Task: estimate the PBEsol, quasi-harmonic to first order result for cubic sodium cadmium antimonide (NaCdSb) (No. 216).
Answer: orientationally averaged linear TEC α at T = 300 K (GGA-PBEsol) 20.8 ppm/K and PBEsol Grüneisen parameter γ at 300 K 1.51

Q: What does PBEsol, quasi-harmonic to first order give for cubic intermetallic La<sub>3</sub>Y (No. 221)?
A: The orientationally averaged linear TEC α at T = 300 K (GGA-PBEsol) is 7.2 ppm/K, the average linear thermal expansion coefficient from 300 to 1000 K calculated with PBEsol is 7.9 ppm/K, the PBEsol Grüneisen parameter γ at 300 K is 0.52 and the α<sub>V</sub> B<sub>T</sub> (300 K, PBEsol) is 0.66 MPa/K.

Q: What does PBEsol, quasi-harmonic to first order give for RhP3 (Im-3)?
A: The orientationally averaged linear TEC α at T = 300 K (GGA-PBEsol) is 4.9 ppm/K, the average linear thermal expansion coefficient from 300 to 1000 K calculated with PBEsol is 5.8 ppm/K, the PBEsol Grüneisen parameter γ at 300 K is 1.13 and the α<sub>V</sub> B<sub>T</sub> (300 K, PBEsol) is 2.42 MPa/K.

Q: What does PBEsol, quasi-harmonic to first order give for tetragonal AlGa<sub>4</sub>GeSb<sub>4</sub> (No. 82)?
A: The orientationally averaged linear TEC α at T = 300 K (GGA-PBEsol) is 6.1 ppm/K, the average linear thermal expansion coefficient from 300 to 1000 K calculated with PBEsol is 6.7 ppm/K, the PBEsol Grüneisen parameter γ at 300 K is 0.67 and the α<sub>V</sub> B<sub>T</sub> (300 K, PBEsol) is 0.96 MPa/K.

Q: What does PBEsol, quasi-harmonic to first order give for Yb2Ge (Fm-3m)?
A: The orientationally averaged linear TEC α at T = 300 K (GGA-PBEsol) is 12.7 ppm/K, the average linear thermal expansion coefficient from 300 to 1000 K calculated with PBEsol is 12.5 ppm/K, the PBEsol Grüneisen parameter γ at 300 K is 1.09 and the α<sub>V</sub> B<sub>T</sub> (300 K, PBEsol) is 1.68 MPa/K.

Q: What does PBEsol, quasi-harmonic to first order give for TaH2 (P63mc)?
A: The orientationally averaged linear TEC α at T = 300 K (GGA-PBEsol) is 5.4 ppm/K, the average linear thermal expansion coefficient from 300 to 1000 K calculated with PBEsol is 8.3 ppm/K and the PBEsol Grüneisen parameter γ at 300 K is 1.29.

Q: What does PBEsol, quasi-harmonic to first order give for LaOsSi3 (I4mm)?
A: The orientationally averaged linear TEC α at T = 300 K (GGA-PBEsol) is 8.1 ppm/K, the average linear thermal expansion coefficient from 300 to 1000 K calculated with PBEsol is 8.8 ppm/K and the PBEsol Grüneisen parameter γ at 300 K is 1.48.

Task: estimate the PBEsol, quasi-harmonic to first order result for B2 TmMg (Pm-3m).
Answer: orientationally averaged linear TEC α at T = 300 K (GGA-PBEsol) 14.7 ppm/K, average linear thermal expansion coefficient from 300 to 1000 K calculated with PBEsol 15.3 ppm/K, PBEsol Grüneisen parameter γ at 300 K 1.25 and α<sub>V</sub> B<sub>T</sub> (300 K, PBEsol) 1.99 MPa/K

Q: What does PBEsol, quasi-harmonic to first order give for tetragonal zirconium beryllium boride (ZrBeB) (No. 109)?
A: The orientationally averaged linear TEC α at T = 300 K (GGA-PBEsol) is 6.5 ppm/K, the average linear thermal expansion coefficient from 300 to 1000 K calculated with PBEsol is 8.1 ppm/K and the PBEsol Grüneisen parameter γ at 300 K is 1.30.

Q: What does PBEsol, quasi-harmonic to first order give for cubic intermetallic TiTc<sub>2</sub>Al (No. 225)?
A: The orientationally averaged linear TEC α at T = 300 K (GGA-PBEsol) is 9.2 ppm/K, the average linear thermal expansion coefficient from 300 to 1000 K calculated with PBEsol is 10.1 ppm/K and the PBEsol Grüneisen parameter γ at 300 K is 2.09.

Task: estimate the PBEsol, quasi-harmonic to first order result for monoclinic Al<sub>2</sub>Cu<sub>2</sub>Si<sub>3</sub>P<sub>7</sub> (No. 5).
Answer: orientationally averaged linear TEC α at T = 300 K (GGA-PBEsol) 3.9 ppm/K, average linear thermal expansion coefficient from 300 to 1000 K calculated with PBEsol 5.1 ppm/K, PBEsol Grüneisen parameter γ at 300 K 0.60 and α<sub>V</sub> B<sub>T</sub> (300 K, PBEsol) 1.14 MPa/K

Q: What does PBEsol, quasi-harmonic to first order give for trigonal scandium aluminum carbide (ScAl<sub>2</sub>C<sub>2</sub>) (No. 164)?
A: The orientationally averaged linear TEC α at T = 300 K (GGA-PBEsol) is 7.9 ppm/K, the average linear thermal expansion coefficient from 300 to 1000 K calculated with PBEsol is 9.7 ppm/K, the PBEsol Grüneisen parameter γ at 300 K is 1.46 and the α<sub>V</sub> B<sub>T</sub> (300 K, PBEsol) is 3.78 MPa/K.

Q: What does PBEsol, quasi-harmonic to first order give for hexagonal intermetallic Hf<sub>3</sub>Zr<sub>3</sub>IrAl<sub>2</sub> (No. 189)?
A: The orientationally averaged linear TEC α at T = 300 K (GGA-PBEsol) is 8.3 ppm/K, the average linear thermal expansion coefficient from 300 to 1000 K calculated with PBEsol is 8.9 ppm/K, the PBEsol Grüneisen parameter γ at 300 K is 1.47 and the α<sub>V</sub> B<sub>T</sub> (300 K, PBEsol) is 2.97 MPa/K.

Q: What does PBEsol, quasi-harmonic to first order give for TbPd2P2 (I4/mmm)?
A: The orientationally averaged linear TEC α at T = 300 K (GGA-PBEsol) is 13.5 ppm/K, the average linear thermal expansion coefficient from 300 to 1000 K calculated with PBEsol is 14.2 ppm/K, the PBEsol Grüneisen parameter γ at 300 K is 2.49 and the α<sub>V</sub> B<sub>T</sub> (300 K, PBEsol) is 5.98 MPa/K.

Q: What does PBEsol, quasi-harmonic to first order give for hexagonal Zr<sub>5</sub>Ge<sub>3</sub>C (No. 193)?
A: The orientationally averaged linear TEC α at T = 300 K (GGA-PBEsol) is 7.6 ppm/K, the average linear thermal expansion coefficient from 300 to 1000 K calculated with PBEsol is 8.1 ppm/K, the PBEsol Grüneisen parameter γ at 300 K is 1.49 and the α<sub>V</sub> B<sub>T</sub> (300 K, PBEsol) is 3.27 MPa/K.

Q: What does PBEsol, quasi-harmonic to first order give for BaSi2 (P4332)?
A: The orientationally averaged linear TEC α at T = 300 K (GGA-PBEsol) is 11.7 ppm/K, the average linear thermal expansion coefficient from 300 to 1000 K calculated with PBEsol is 12.5 ppm/K, the PBEsol Grüneisen parameter γ at 300 K is 1.29 and the α<sub>V</sub> B<sub>T</sub> (300 K, PBEsol) is 1.99 MPa/K.
Measurements on BaSi2 (Pnma) find a linear thermal expansion coefficient of 8.2 10⁻⁶/K (293 to 923 K).

Task: estimate the PBEsol, quasi-harmonic to first order result for NaSnAs (P63mc).
Answer: orientationally averaged linear TEC α at T = 300 K (GGA-PBEsol) 18.9 ppm/K and PBEsol Grüneisen parameter γ at 300 K 1.06

Task: estimate the PBEsol, quasi-harmonic to first order result for tetragonal aluminum phosphide (AlP) (No. 136).
Answer: orientationally averaged linear TEC α at T = 300 K (GGA-PBEsol) 2.5 ppm/K, average linear thermal expansion coefficient from 300 to 1000 K calculated with PBEsol 3.6 ppm/K and PBEsol Grüneisen parameter γ at 300 K 0.36
Measurements on AlP (F-43m) find a linear thermal expansion coefficient of 4.5 10⁻⁶/K (300 K).

Q: What does PBEsol, quasi-harmonic to first order give for tetragonal chalcocite (Cu<sub>2</sub>S)?
A: The orientationally averaged linear TEC α at T = 300 K (GGA-PBEsol) is 16.9 ppm/K, the average linear thermal expansion coefficient from 300 to 1000 K calculated with PBEsol is 17.7 ppm/K, the PBEsol Grüneisen parameter γ at 300 K is 2.03 and the α<sub>V</sub> B<sub>T</sub> (300 K, PBEsol) is 5.50 MPa/K.

Q: What does PBEsol, quasi-harmonic to first order give for Th5BBi3 (P63/mcm)?
A: The orientationally averaged linear TEC α at T = 300 K (GGA-PBEsol) is 9.8 ppm/K, the average linear thermal expansion coefficient from 300 to 1000 K calculated with PBEsol is 10.2 ppm/K, the PBEsol Grüneisen parameter γ at 300 K is 1.66 and the α<sub>V</sub> B<sub>T</sub> (300 K, PBEsol) is 2.43 MPa/K.

Q: What does PBEsol, quasi-harmonic to first order give for orthorhombic barium palladium germanide (Ba<sub>2</sub>Pd<sub>3</sub>Ge<sub>5</sub>) (No. 72)?
A: The orientationally averaged linear TEC α at T = 300 K (GGA-PBEsol) is 16.3 ppm/K, the average linear thermal expansion coefficient from 300 to 1000 K calculated with PBEsol is 16.8 ppm/K, the PBEsol Grüneisen parameter γ at 300 K is 1.96 and the α<sub>V</sub> B<sub>T</sub> (300 K, PBEsol) is 3.86 MPa/K.

Q: What does PBEsol, quasi-harmonic to first order give for cubic intermetallic LaY<sub>3</sub> (No. 221)?
A: The orientationally averaged linear TEC α at T = 300 K (GGA-PBEsol) is 9.4 ppm/K, the average linear thermal expansion coefficient from 300 to 1000 K calculated with PBEsol is 10.3 ppm/K, the PBEsol Grüneisen parameter γ at 300 K is 0.80 and the α<sub>V</sub> B<sub>T</sub> (300 K, PBEsol) is 1.06 MPa/K.

Task: estimate the PBEsol, quasi-harmonic to first order result for Gd2Ni3B6 (Cmmm).
Answer: orientationally averaged linear TEC α at T = 300 K (GGA-PBEsol) 7.9 ppm/K, average linear thermal expansion coefficient from 300 to 1000 K calculated with PBEsol 9.6 ppm/K, PBEsol Grüneisen parameter γ at 300 K 1.53 and α<sub>V</sub> B<sub>T</sub> (300 K, PBEsol) 4.55 MPa/K

Q: What does PBEsol, quasi-harmonic to first order give for V14RuAs (Pm-3m)?
A: The orientationally averaged linear TEC α at T = 300 K (GGA-PBEsol) is 7.9 ppm/K, the average linear thermal expansion coefficient from 300 to 1000 K calculated with PBEsol is 8.7 ppm/K, the PBEsol Grüneisen parameter γ at 300 K is 1.62 and the α<sub>V</sub> B<sub>T</sub> (300 K, PBEsol) is 4.88 MPa/K.

Q: What does PBEsol, quasi-harmonic to first order give for hexagonal intermetallic Ti<sub>2</sub>Ta (No. 191)?
A: The orientationally averaged linear TEC α at T = 300 K (GGA-PBEsol) is 8.2 ppm/K, the average linear thermal expansion coefficient from 300 to 1000 K calculated with PBEsol is 8.8 ppm/K and the PBEsol Grüneisen parameter γ at 300 K is 1.50.

Task: estimate the PBEsol, quasi-harmonic to first order result for orthorhombic CuGe<sub>2</sub>P<sub>3</sub> (No. 44).
Answer: orientationally averaged linear TEC α at T = 300 K (GGA-PBEsol) 6.3 ppm/K, average linear thermal expansion coefficient from 300 to 1000 K calculated with PBEsol 7.3 ppm/K, PBEsol Grüneisen parameter γ at 300 K 0.85 and α<sub>V</sub> B<sub>T</sub> (300 K, PBEsol) 1.63 MPa/K
In the lab, CuGe2P3 (phase not stated) shows a linear thermal expansion coefficient of 8.21 10⁻⁶/K (300 K).

Q: What does PBEsol, quasi-harmonic to first order give for rhombohedral NaSbTe<sub>2</sub> (No. 166)?
A: The orientationally averaged linear TEC α at T = 300 K (GGA-PBEsol) is 22.6 ppm/K and the PBEsol Grüneisen parameter γ at 300 K is 1.55.

Task: estimate the PBEsol, quasi-harmonic to first order result for SrCdBi2 (I4/mmm).
Answer: orientationally averaged linear TEC α at T = 300 K (GGA-PBEsol) 19.5 ppm/K and PBEsol Grüneisen parameter γ at 300 K 1.40

Q: What does PBEsol, quasi-harmonic to first order give for marcasite-type RuP<sub>2</sub>?
A: The orientationally averaged linear TEC α at T = 300 K (GGA-PBEsol) is 4.9 ppm/K, the PBEsol Grüneisen parameter γ at 300 K is 1.23, the coefficient of linear thermal expansion parallel to the a axis at 300 K calculated with PBEsol is 6.3 ppm/K, the CTE along b at 300 K (PBEsol) is 5.2 ppm/K and the c-axis coefficient of thermal expansion α<sub>c</sub> at 300 K calculated with PBEsol is 3.1 ppm/K.

Q: What does PBEsol, quasi-harmonic to first order give for cubic intermetallic InSn<sub>7</sub> (No. 215)?
A: The orientationally averaged linear TEC α at T = 300 K (GGA-PBEsol) is 5.3 ppm/K, the average linear thermal expansion coefficient from 300 to 1000 K calculated with PBEsol is 5.7 ppm/K, the PBEsol Grüneisen parameter γ at 300 K is 0.54 and the α<sub>V</sub> B<sub>T</sub> (300 K, PBEsol) is 0.62 MPa/K.

Task: estimate the PBEsol, quasi-harmonic to first order result for orthorhombic sodium zirconium niobium nitride (NaZr<sub>2</sub>NbN<sub>4</sub>) (No. 65).
Answer: orientationally averaged linear TEC α at T = 300 K (GGA-PBEsol) 8.3 ppm/K, average linear thermal expansion coefficient from 300 to 1000 K calculated with PBEsol 9.6 ppm/K, PBEsol Grüneisen parameter γ at 300 K 1.91 and α<sub>V</sub> B<sub>T</sub> (300 K, PBEsol) 5.44 MPa/K

Q: What does PBEsol, quasi-harmonic to first order give for orthorhombic Th<sub>3</sub>GeC (No. 63)?
A: The orientationally averaged linear TEC α at T = 300 K (GGA-PBEsol) is 8.0 ppm/K, the average linear thermal expansion coefficient from 300 to 1000 K calculated with PBEsol is 8.5 ppm/K and the PBEsol Grüneisen parameter γ at 300 K is 1.29.